First-principles data

QSGW predicts that Mg4HgAl2Te8 (I-4m2) has a theoretical band gap of 2.50 eV.
r2SCAN+rVV10 with HSE06 band edges gives β-PbF$_{2}$(110)/orthorhombic PbZrO$_{3}$(100) a valence band offset of the film with respect to the substrate of -1.61 eV and a conduction band offset of the film with respect to the substrate of 0.285 eV.
r2SCAN+rVV10 gives trigonal MgO$_{2}$H$_{2}$(0001) with a fcc Ag(111) overlayer a shortest nearest-neighbour distance across the interface of 2.38 Å and a dipole-induced potential shift at the interface of 0.921 eV.
r2SCAN+rVV10 with HSE06 band edges gives trigonal SnSe$_{2}$(0001)/tetragonal RbAgO(100) a valence band offset of the film with respect to the substrate of -0.250 eV and a conduction band offset of the film with respect to the substrate of -1.86 eV.